Relaxed structures from a DFT study of Bi on As's site at the As core of the Lomer edge dislocation in GaAs (F-43m)

They can include metastable forms and reference structures, such as a clean host or a free molecule. Learned potentials proposed many of the starting structures, and made any amorphous part.

The defect in the dipole's cell (As279BiGa280), relaxed in r2SCAN:
560
Lattice="19.9079 -20.1493 -2.0116 19.9108 20.1493 1.9971 0 0 16.0337" pbc="T T T"
Ga 19.951 -18.004 -0.007
As 22.043 -16.567 -0.008
As 18.077 -16.509 -0.008
Ga 24.426 -12.29 -0.009
Ga 20.438 -12.25 -0.008
Ga 16.543 -12.141 -0.006
Ga 12.63 -11.977 -0.005
As 26.504 -10.893 -0.01
As 18.53 -10.755 -0.007
As 22.45 -10.814 -0.009
As 10.615 -10.673 -0.004
As 14.637 -10.677 -0.006
Ga 8.635 -6.675 -0.003
Ga 12.596 -6.674 -0.005
Ga 16.49 -6.565 -0.006
Ga 20.349 -6.477 -0.008
Ga 24.335 -6.471 -0.01
Ga 28.312 -6.487 -0.009
Ga 32.736 -6.487 -0.011
As 10.615 -5.361 -0.004
As 6.732 -5.223 -0.003
As 14.499 -5.223 -0.005
As 18.343 -5.036 -0.007
As 22.291 -5.025 -0.009
As 26.299 -4.978 -0.011
As 34.75 -4.979 -0.013
Bi 30.524 -4.861 -0.012
Ga 9.399 -1.238 -0.004
Ga 11.833 -1.238 -0.004
Ga 5.555 -0.822 -0.001
Ga 15.676 -0.822 -0.006
Ga 1.543 -0.742 0
Ga 19.689 -0.742 -0.007
Ga 23.724 -0.697 -0.009
Ga 37.327 -0.696 -0.014
Ga 27.814 -0.607 -0.01
Ga 33.237 -0.605 -0.012
As 19.56 -19.403 1.998
Ga 18.292 -15.093 1.997
Ga 22.256 -15.144 1.996
As 20.329 -13.672 1.996
As 24.343 -13.742 1.996
As 16.476 -13.518 1.999
Ga 18.526 -9.361 1.998
Ga 22.448 -9.369 1.996
Ga 26.48 -9.422 2.011
Ga 10.615 -9.331 2
Ga 14.625 -9.332 1.998
As 8.607 -8.016 2.001
As 12.623 -8.016 1.999
As 16.575 -7.933 1.998
As 20.465 -7.9 1.996
As 24.455 -7.934 1.995
As 28.483 -7.914 2.018
Ga 10.615 -4.029 2
Ga 6.847 -3.863 2.001
Ga 14.385 -3.863 2
Ga 18.156 -3.624 1.997
Ga 22.123 -3.594 1.997
Ga 26.214 -3.52 2.001
Ga 34.838 -3.52 1.999
As 8.792 -2.511 2
As 12.439 -2.512 2.001
As 5.124 -2.213 2.003
As 16.108 -2.213 1.998
As 20.043 -2.147 1.998
As 24.053 -2.115 1.996
As 36.998 -2.115 1.992
As 28.196 -1.987 2.02
As 32.856 -1.986 2.018
Ga 8.183 1.909 2.002
Ga 13.049 1.909 1.999
Ga 4.054 2.097 2.004
Ga 17.179 2.097 1.997
Ga 21.19 2.146 1.996
Ga 25.124 2.212 1.995
Ga 35.928 2.213 1.99
Ga 28.794 2.685 1.997
Ga 32.259 2.686 1.996
As 10.616 3.104 2
As 6.24 3.465 2.002
As 14.992 3.465 1.999
As 19.097 3.582 1.997
As 23.064 3.64 1.996
As 26.77 3.934 1.995
As 34.282 3.935 1.993
As 30.526 4.282 1.994
Ga 8.595 7.712 2.001
Ga 12.638 7.711 2
Ga 16.715 7.859 1.998
Ga 20.704 7.899 1.997
Ga 24.598 8.007 1.995
Ga 28.511 8.172 1.994
As 10.617 9.232 2
As 14.638 9.256 1.999
As 18.691 9.334 1.998
As 22.612 9.395 1.995
As 26.504 9.471 1.995
Ga 24.652 13.585 1.995
Ga 16.807 13.678 1.999
Ga 20.792 13.672 1.997
As 18.851 15.124 1.998
As 22.799 15.113 1.996
Ga 30.527 -3.225 2.124
Ga 19.952 -18.003 4.002
As 22.044 -16.567 4.001
As 18.079 -16.506 4.003
Ga 24.423 -12.295 4.004
Ga 20.438 -12.25 4.001
Ga 16.544 -12.141 4.002
Ga 12.631 -11.975 4.003
As 26.5 -10.903 4.01
As 18.53 -10.754 4.002
As 22.451 -10.815 4
As 10.615 -10.672 4.004
As 14.638 -10.676 4.003
Ga 8.633 -6.675 4.005
Ga 12.597 -6.674 4.003
Ga 16.496 -6.564 4.002
Ga 20.364 -6.476 4
Ga 24.372 -6.472 3.998
Ga 28.464 -6.373 4
Ga 32.587 -6.373 3.999
As 10.615 -5.361 4.004
As 6.728 -5.224 4.005
As 14.503 -5.224 4.003
As 18.353 -5.037 4.001
As 22.315 -5.028 4
As 26.351 -4.976 4.001
As 34.699 -4.976 3.999
As 30.525 -4.838 4.029
Ga 9.399 -1.238 4.005
Ga 11.833 -1.239 4.005
Ga 5.555 -0.822 4.008
Ga 15.676 -0.822 4.003
Ga 1.545 -0.742 4.009
Ga 19.687 -0.742 4.002
Ga 23.72 -0.696 4.001
Ga 37.332 -0.695 3.997
Ga 27.785 -0.594 4.014
Ga 33.267 -0.593 4.013
As 7.751 0.529 4.007
As 13.48 0.529 4.003
As 3.68 0.694 4.008
As 17.552 0.695 4.002
As 21.581 0.746 4.001
As 25.603 0.833 4.008
As 35.449 0.834 4.002
As 29.281 1.348 4.001
As 31.771 1.349 4.001
Ga 10.616 4.63 4.005
Ga 6.401 4.907 4.007
Ga 14.832 4.907 4.004
Ga 18.886 5.005 4.002
Ga 22.849 5.056 4.001
Ga 26.68 5.307 3.999
Ga 34.372 5.308 3.997
Ga 30.526 5.581 3.999
As 8.58 6.209 4.006
As 12.652 6.209 4.005
As 16.798 6.407 4.004
As 20.813 6.477 4.001
As 24.665 6.631 3.999
As 28.516 6.839 3.998
As 32.536 6.84 3.997
Ga 10.617 10.735 4.002
Ga 14.661 10.728 4.02
Ga 18.694 10.779 4.004
Ga 22.616 10.788 4
Ga 26.517 10.816 3.999
As 12.659 12.235 4.028
As 16.686 12.215 4.003
As 20.676 12.249 4.001
As 24.566 12.217 3.999
Ga 22.987 16.524 4.001
Ga 19.019 16.555 4.003
As 21.099 18.002 4.002
As 19.556 -19.405 6.005
Ga 18.295 -15.09 6.005
Ga 22.255 -15.145 6.006
As 20.33 -13.671 6.005
As 24.343 -13.744 6.007
As 16.477 -13.516 6.007
Ga 18.529 -9.36 6.006
Ga 22.453 -9.368 6.004
Ga 26.498 -9.397 6.003
Ga 10.615 -9.33 6.009
Ga 14.626 -9.331 6.007
As 8.606 -8.016 6.01
As 12.624 -8.015 6.008
As 16.578 -7.932 6.007
As 20.47 -7.9 6.005
As 24.462 -7.931 6.003
As 28.51 -7.877 6.001
Ga 10.615 -4.029 6.008
Ga 6.846 -3.864 6.009
Ga 14.386 -3.864 6.008
Ga 18.159 -3.625 6.005
Ga 22.128 -3.596 6.004
Ga 26.22 -3.516 6.005
Ga 34.832 -3.516 6.003
Ga 30.526 -3.359 6.022
As 8.791 -2.512 6.008
As 12.44 -2.514 6.009
As 5.122 -2.215 6.011
As 16.109 -2.214 6.006
As 20.047 -2.148 6.005
As 24.056 -2.116 6.004
As 36.995 -2.116 5.999
As 28.217 -2.015 6.003
As 32.834 -2.015 6.001
Ga 8.184 1.909 6.011
Ga 13.049 1.909 6.008
Ga 4.054 2.097 6.013
Ga 17.178 2.097 6.006
Ga 21.189 2.146 6.006
Ga 25.12 2.217 6.01
Ga 35.932 2.218 6.005
Ga 28.793 2.687 6.003
Ga 32.259 2.687 6.002
As 10.616 3.104 6.009
As 6.24 3.465 6.011
As 14.992 3.465 6.008
As 19.097 3.582 6.007
As 23.062 3.643 6.007
As 26.769 3.936 6.004
As 34.282 3.936 6.002
As 30.526 4.284 6.004
Ga 8.599 7.712 6.011
Ga 12.635 7.711 6.01
Ga 16.719 7.854 6.012
Ga 20.704 7.899 6.006
Ga 24.598 8.008 6.003
Ga 28.511 8.173 6.002
As 10.617 9.237 6.011
As 14.641 9.246 6.019
As 18.691 9.334 6.008
As 22.611 9.395 6.004
As 26.503 9.472 6.003
Ga 24.646 13.585 6.003
Ga 16.77 13.677 6.007
Ga 20.777 13.673 6.005
As 18.827 15.122 6.006
As 22.789 15.112 6.005
Ga 19.951 -18.004 8.008
As 22.043 -16.569 8.008
As 18.079 -16.506 8.007
Ga 24.43 -12.287 8.008
Ga 20.44 -12.249 8.01
Ga 16.545 -12.14 8.011
Ga 12.631 -11.975 8.012
As 26.51 -10.887 8.007
As 18.532 -10.753 8.011
As 22.453 -10.813 8.008
As 10.615 -10.672 8.013
As 14.639 -10.676 8.011
Ga 8.633 -6.675 8.014
Ga 12.598 -6.674 8.012
Ga 16.497 -6.564 8.011
Ga 20.367 -6.476 8.009
Ga 24.377 -6.469 8.007
Ga 28.467 -6.38 8.006
Ga 32.583 -6.38 8.005
As 10.615 -5.362 8.013
As 6.728 -5.224 8.014
As 14.503 -5.224 8.012
As 18.354 -5.037 8.01
As 22.317 -5.028 8.008
As 26.356 -4.975 8.007
As 34.695 -4.975 8.005
As 30.525 -4.857 8.005
Ga 9.399 -1.239 8.012
Ga 11.833 -1.239 8.013
Ga 5.554 -0.824 8.015
Ga 15.677 -0.823 8.01
Ga 1.542 -0.743 8.016
Ga 19.69 -0.743 8.009
Ga 23.726 -0.696 8.008
Ga 37.326 -0.696 8.003
Ga 27.812 -0.616 8.006
Ga 33.239 -0.615 8.004
As 7.75 0.528 8.014
As 13.481 0.528 8.011
As 3.678 0.693 8.016
As 17.553 0.693 8.009
As 21.584 0.744 8.008
As 25.617 0.823 8.008
As 35.435 0.824 8.002
As 29.281 1.346 8.006
As 31.77 1.347 8.005
Ga 10.616 4.629 8.014
Ga 6.402 4.907 8.016
Ga 14.832 4.906 8.012
Ga 18.886 5.004 8.012
Ga 22.847 5.059 8.009
Ga 26.68 5.31 8.007
Ga 34.372 5.31 8.004
Ga 30.526 5.585 8.006
As 8.582 6.209 8.015
As 12.651 6.208 8.014
As 16.798 6.405 8.015
As 20.811 6.478 8.01
As 24.665 6.632 8.008
As 28.515 6.841 8.007
As 32.536 6.842 8.005
Ga 10.617 10.746 8.013
Ga 14.644 10.752 8.013
Ga 18.689 10.78 8.011
Ga 22.613 10.789 8.008
Ga 26.515 10.817 8.007
As 16.679 12.218 8.012
As 20.672 12.249 8.009
As 24.564 12.217 8.007
As 12.631 12.272 8.012
Ga 22.983 16.524 8.009
Ga 19.014 16.554 8.011
As 21.095 18.001 8.009
As 19.559 -19.404 10.013
Ga 18.292 -15.093 10.013
Ga 22.255 -15.146 10.011
As 20.329 -13.673 10.013
As 24.342 -13.745 10.008
As 16.476 -13.518 10.015
Ga 18.529 -9.36 10.015
Ga 22.453 -9.368 10.012
Ga 26.498 -9.397 10.01
Ga 10.615 -9.33 10.017
Ga 14.626 -9.331 10.016
As 8.606 -8.016 10.018
As 12.624 -8.015 10.016
As 16.578 -7.932 10.015
As 20.47 -7.9 10.013
As 24.463 -7.93 10.011
As 28.511 -7.877 10.012
Ga 10.615 -4.029 10.017
Ga 6.846 -3.864 10.018
Ga 14.386 -3.864 10.016
Ga 18.159 -3.625 10.014
Ga 22.128 -3.596 10.012
Ga 26.22 -3.516 10.008
Ga 34.832 -3.516 10.006
Ga 30.525 -3.359 9.988
As 8.791 -2.512 10.017
As 12.44 -2.513 10.017
As 5.122 -2.215 10.02
As 16.11 -2.214 10.014
As 20.047 -2.148 10.014
As 24.056 -2.116 10.012
As 36.995 -2.116 10.007
As 28.217 -2.014 10.01
As 32.834 -2.014 10.007
Ga 8.184 1.907 10.018
Ga 13.049 1.908 10.015
Ga 4.054 2.096 10.02
Ga 17.178 2.096 10.013
Ga 21.19 2.145 10.012
Ga 25.12 2.217 10.006
Ga 35.932 2.218 10
Ga 28.793 2.687 10.009
Ga 32.259 2.687 10.007
As 10.616 3.103 10.017
As 6.24 3.464 10.019
As 14.992 3.463 10.015
As 19.098 3.58 10.014
As 23.062 3.642 10.011
As 26.769 3.936 10.01
As 34.282 3.936 10.007
As 30.526 4.284 10.007
Ga 8.6 7.716 10.018
Ga 12.634 7.715 10.017
Ga 16.712 7.862 10.015
Ga 20.702 7.9 10.014
Ga 24.597 8.009 10.012
Ga 28.511 8.174 10.011
As 10.617 9.241 10.017
As 14.631 9.262 10.016
As 18.688 9.336 10.015
As 22.61 9.396 10.013
As 26.503 9.472 10.012
Ga 24.645 13.585 10.012
Ga 16.766 13.68 10.016
Ga 20.775 13.673 10.014
As 18.825 15.122 10.014
As 22.787 15.111 10.013
Ga 19.951 -18.004 12.018
As 22.044 -16.567 12.016
As 18.077 -16.508 12.018
Ga 20.438 -12.25 12.017
Ga 24.423 -12.295 12.011
Ga 16.543 -12.141 12.019
Ga 12.631 -11.977 12.02
As 26.5 -10.902 12.003
As 18.53 -10.755 12.018
As 22.45 -10.815 12.015
As 10.615 -10.673 12.021
As 14.637 -10.677 12.019
Ga 8.633 -6.675 12.022
Ga 12.597 -6.674 12.02
Ga 16.496 -6.564 12.02
Ga 20.365 -6.476 12.017
Ga 24.373 -6.472 12.016
Ga 28.464 -6.372 12.013
Ga 32.587 -6.373 12.012
As 10.615 -5.361 12.021
As 6.728 -5.224 12.022
As 14.503 -5.224 12.02
As 18.353 -5.037 12.018
As 22.315 -5.028 12.017
As 26.351 -4.975 12.012
As 34.699 -4.975 12.01
As 30.525 -4.837 11.983
Ga 9.399 -1.238 12.02
Ga 11.833 -1.239 12.021
Ga 5.556 -0.823 12.023
Ga 15.675 -0.822 12.018
Ga 1.545 -0.742 12.024
Ga 19.687 -0.742 12.017
Ga 23.72 -0.696 12.015
Ga 37.332 -0.696 12.01
Ga 27.783 -0.593 11.998
Ga 33.269 -0.591 11.995
As 7.751 0.528 12.023
As 13.48 0.528 12.02
As 3.68 0.694 12.024
As 17.552 0.694 12.018
As 21.581 0.745 12.017
As 25.602 0.834 12.009
As 35.45 0.835 12.003
As 29.282 1.347 12.01
As 31.771 1.349 12.009
Ga 10.616 4.629 12.02
Ga 6.401 4.907 12.022
Ga 14.832 4.906 12.019
Ga 18.887 5.004 12.017
Ga 22.849 5.055 12.017
Ga 26.68 5.307 12.014
Ga 34.372 5.308 12.012
Ga 30.526 5.581 12.012
As 8.581 6.209 12.02
As 12.651 6.208 12.019
As 16.799 6.404 12.016
As 20.813 6.476 12.018
As 24.665 6.631 12.016
As 28.516 6.839 12.014
As 32.536 6.84 12.013
Ga 10.617 10.746 12.022
Ga 14.644 10.752 12.02
Ga 18.689 10.781 12.019
Ga 22.613 10.789 12.017
Ga 26.515 10.817 12.016
As 16.679 12.218 12.02
As 20.672 12.249 12.018
As 24.564 12.217 12.016
As 12.631 12.272 12.022
Ga 22.984 16.524 12.017
Ga 19.014 16.554 12.019
As 21.095 18.001 12.018
Ga 30.527 -3.221 13.885
As 19.556 -19.404 14.022
Ga 18.292 -15.093 14.022
Ga 22.255 -15.144 14.021
As 20.328 -13.673 14.021
As 24.343 -13.742 14.019
As 16.476 -13.518 14.023
Ga 18.526 -9.362 14.022
Ga 22.448 -9.37 14.019
Ga 26.481 -9.421 14.003
Ga 10.615 -9.331 14.025
Ga 14.625 -9.332 14.023
As 8.607 -8.016 14.026
As 12.623 -8.016 14.024
As 16.575 -7.933 14.023
As 20.465 -7.901 14.022
As 24.455 -7.934 14.02
As 28.483 -7.913 13.996
Ga 10.616 -4.029 14.025
Ga 6.847 -3.863 14.026
Ga 14.385 -3.863 14.024
Ga 18.156 -3.625 14.022
Ga 22.123 -3.594 14.019
Ga 26.214 -3.519 14.012
Ga 34.838 -3.52 14.011
As 8.792 -2.511 14.025
As 12.439 -2.512 14.025
As 5.124 -2.213 14.028
As 16.107 -2.213 14.023
As 20.043 -2.147 14.021
As 24.052 -2.115 14.02
As 36.998 -2.115 14.015
As 28.195 -1.985 13.992
As 32.857 -1.984 13.99
Ga 8.183 1.909 14.027
Ga 13.049 1.909 14.024
Ga 4.054 2.097 14.029
Ga 17.179 2.097 14.022
Ga 21.19 2.145 14.021
Ga 25.124 2.213 14.022
Ga 35.928 2.214 14.016
Ga 28.794 2.684 14.015
Ga 32.259 2.686 14.013
As 10.616 3.104 14.025
As 6.24 3.465 14.027
As 14.992 3.465 14.024
As 19.097 3.582 14.022
As 23.064 3.64 14.022
As 26.77 3.934 14.018
As 34.282 3.935 14.016
As 30.526 4.282 14.017
Ga 8.599 7.712 14.024
Ga 12.635 7.711 14.023
Ga 16.719 7.854 14.019
Ga 20.705 7.898 14.021
Ga 24.598 8.007 14.02
Ga 28.511 8.172 14.019
As 10.617 9.238 14.024
As 14.641 9.247 14.013
As 18.691 9.333 14.022
As 22.612 9.395 14.02
As 26.504 9.471 14.02
Ga 24.646 13.586 14.02
Ga 16.77 13.677 14.025
Ga 20.777 13.673 14.023
As 18.827 15.122 14.023
As 22.789 15.112 14.022
As 7.75 0.529 16.031
As 13.481 0.529 16.028
As 3.678 0.694 16.033
As 17.553 0.694 16.026
As 21.583 0.745 16.026
As 25.616 0.823 16.025
As 35.436 0.824 16.02
As 29.284 1.351 16.023
As 31.77 1.354 16.022
Ga 10.616 4.63 16.03
Ga 6.401 4.907 16.031
Ga 14.832 4.907 16.028
Ga 18.886 5.005 16.026
Ga 22.85 5.055 16.026
Ga 26.681 5.306 16.023
Ga 34.372 5.307 16.021
Ga 30.526 5.58 16.022
As 8.58 6.209 16.03
As 12.652 6.209 16.028
As 16.798 6.407 16.027
As 20.813 6.476 16.026
As 24.666 6.63 16.024
As 28.516 6.838 16.023
As 32.536 6.839 16.021
Ga 10.617 10.736 16.033
Ga 14.662 10.728 16.013
Ga 18.695 10.779 16.026
Ga 22.616 10.788 16.025
Ga 26.517 10.816 16.024
As 12.66 12.236 16.006
As 16.686 12.215 16.028
As 20.677 12.249 16.026
As 24.567 12.217 16.024
Ga 22.987 16.524 16.026
Ga 19.019 16.555 16.026
As 21.099 18.002 16.025
